1. Cd3S3Se2Zn2 (#160), under uniaxial strain of -1.5% in the [1-100] direction: DFT (PBEsol) hole mass (harmonic mean over directions) 0.247 m_e, energy relative to the unstrained cell 1.089 meV/atom, uniaxial stress, positive in tension -0.868 GPa